{"formula": "Br1 H2 I3 K6", "sg": "C2/m, no. 12", "xc": "r2SCAN+rVV10", "electrons per atom (filled shells, K 3p)": 6.0, "band centre from the valence band top (filled shells, K 3p) [eV]": -13.01, "electrons per atom (filled shells, H 1s)": 1.6, "band centre from the valence band top (filled shells, H 1s) [eV]": -0.13, "electrons per atom (filled shells, I 5p)": 5.7, "band centre from the valence band top (filled shells, I 5p) [eV]": -1.27}
{"formula": "As1 Ca1", "sg": "P-62m, no. 189", "xc": "r2SCAN meta-GGA", "r2SCAN gap without the coupling [eV]": 0.09}
{"formula": "K1 Li1 Se3 Th1", "sg": "Cmcm, no. 63", "xc": "r2SCAN+rVV10 shifted to the HSE06 gap", "onset of direct absorption at 1 per μm [eV]": 3.45, "calculated onset above band gap [eV]": 0.33, "onset of direct absorption at 10 per μm [eV]": 3.64, "direct absorption at 589 nm [per μm]": 0.00, "efficiency of an ideal solar cell 0.5 μm thick by direct absorption [%]": 1.3}
{"formula": "Ba1 Ca1 Cl6 Hg1", "sg": "P-31c, no. 163", "xc": "r2SCAN+rVV10", "calculated least direct gap with spin-orbit coupling [eV]": 3.51}
{"formula": "Au6 La5 Sr1", "sg": "Cmmm, no. 65", "xc": "r2SCAN meta-GGA", "calculated band gap with spin-orbit coupling [eV]": 0.00}
{"formula": "Al7 Ca3 Zn2", "sg": "R-3m, no. 166", "xc": "r2SCAN meta-GGA", "interband ε2 (0.5 eV)": 56, "interband ε2 (0.75 eV)": 60, "interband ε2 (1 eV)": 44, "interband ε2 (1.25 eV)": 41, "interband ε2 (1.5 eV)": 35, "interband ε2 (2 eV)": 25}
{"formula": "Bi2 Cu1 Pa1 S6", "sg": "R3, no. 146", "xc": "r2SCAN shifted to the HSE06 gap+SOC", "refractive index at long wavelengths": 3.12, "electronic permittivity": 9.72, "refractive index at 589 nm": 3.83, "birefringence at long wavelengths": 0.211, "birefringence at 589 nm": 0.252, "onset of direct absorption at 1 per μm [eV]": 1.81}
{"formula": "C13H12HgN8", "sg": "P-1", "xc": "r2SCAN+rVV10", "hole mass (at 18° from [110]) [m_e]": 9.6, "hole mass (at 11° from [1−10]) [m_e]": 18, "hole mass (at 10° from the normal to the ab plane) [m_e]": 41}
{"formula": "FrScF4", "sg": "Cmcm", "xc": "r2SCAN meta-GGA", "distance to the next valence band [eV]": 0.00}
{"formula": "Bi1 Li4 S8 Y3", "sg": "R-3m, no. 166", "xc": "r2SCAN shifted to the HSE06 gap", "refractive index at 589 nm (across c)": 2.64, "refractive index at 589 nm (along c)": 2.51}
{"formula": "C14H12Br4", "sg": "P-1, no. 2", "xc": "r2SCAN+rVV10", "energy above hull [meV/atom]": 108, "cohesive energy [eV/atom]": 4.78, "density [g/cm³]": 2.30}
{"formula": "Cs1 Lu1 Mo2 O8", "sg": "P-3m1, no. 164", "xc": "r2SCAN meta-GGA", "electrons per atom (filled shells, Mo 4d)": 3.4, "band centre from the valence band top (filled shells, Mo 4d) [eV]": -3.25, "electrons per atom (filled shells, O 2p)": 4.8, "band centre from the valence band top (filled shells, O 2p) [eV]": -1.56}
{"formula": "Bi2 Pd1 Ti4", "sg": "I4/mcm, no. 140", "xc": "r2SCAN meta-GGA", "states at the Fermi level [per eV per atom]": 0.65}
{"formula": "Ag3 Ni1 S8 Sb3", "sg": "R-3m, no. 166", "xc": "r2SCAN meta-GGA", "shear modulus [GPa]": 29.0, "Young's modulus [GPa]": 76.7, "Poisson ratio": 0.32, "density [g/cm³]": 5.37, "hydrostatic bulk modulus [GPa]": 70.8, "universal anisotropy index": 0.41}
{"formula": "As1 Pd1 Zr4", "sg": "P4/mcc, no. 124", "xc": "r2SCAN meta-GGA", "electrons per atom (filled shells, Zr 4d)": 3.1, "band centre from the Fermi level (filled shells, Zr 4d) [eV]": -1.63, "electrons per atom (filled shells, Pd 4d)": 9.1, "band centre from the Fermi level (filled shells, Pd 4d) [eV]": -3.96, "electrons per atom (filled shells, As 4s)": 1.5, "band centre from the Fermi level (filled shells, As 4s) [eV]": -12.01}
{"formula": "Lu2 Os1 Pd1", "sg": "P4/mmm, no. 123", "xc": "r2SCAN meta-GGA", "colour CIELAB (L*)": 77, "colour CIELAB (a*)": -1, "colour CIELAB (b*)": 5, "colour CIELAB (C*)": 5}
{"formula": "Ir1 Mn3 Nb2", "sg": "P6_3/mmc, no. 194", "xc": "r2SCAN+SOC", "magnetic anisotropy constant [MJ/m³]": 2.87, "magnetic anisotropy energy [meV per magnetic atom]": 0.53}
{"formula": "BaSrMgAs2", "sg": "Cmc21", "xc": "HSE06 hybrid DFT", "calculated band gap [eV]": 1.51}
{"formula": "CsCl-type SrTe", "sg": "Pm-3m", "xc": "r2SCAN+rVV10 shifted to the HSE06 gap", "direct absorption at 589 nm [per μm]": 0.16, "efficiency of an ideal solar cell 0.5 μm thick by direct absorption [%]": 8.6}
{"formula": "CsKTl2Cl4", "sg": "P2/m", "xc": "r2SCAN+SOC", "valence spin splitting [meV]": 0.00, "valence spin splitting coefficient α [eV Å]": 0.00, "conduction spin splitting [meV]": 0.00, "conduction spin splitting coefficient α [eV Å]": 0.00}
{"formula": "O8 Sb3 Ta1", "sg": "P1, no. 1", "xc": "r2SCAN meta-GGA", "electron density of states mass [m_e]": 1.2, "effective density of conduction states at 300 K [per cm³]": 3.2e+19, "distance to the next conduction band [eV]": 0.62, "hole mass [m_e]": 6.0, "hole density of states mass [m_e]": 5.8, "effective density of valence states at 300 K [per cm³]": 3.5e+20}
{"formula": "Na3B6O10Cl", "sg": "P212121", "xc": "r2SCAN meta-GGA", "bulk modulus [GPa]": 43}
{"formula": "C22H26CdN4O6", "sg": "C2, no. 5", "xc": "r2SCAN+rVV10", "mean Bader charge (N) [e]": -1.22, "mean Bader charge (H) [e]": 0.15, "mean Bader charge (Cd) [e]": 1.30, "mean Bader charge (C) [e]": 0.33, "mean Bader charge (O) [e]": -1.26}
{"formula": "Cd4 S6 Si1", "sg": "Cc, no. 9", "xc": "r2SCAN meta-GGA", "mean Bader charge (Cd) [e]": 0.97, "mean Bader charge (Si) [e]": 2.72, "mean Bader charge (S) [e]": -1.10}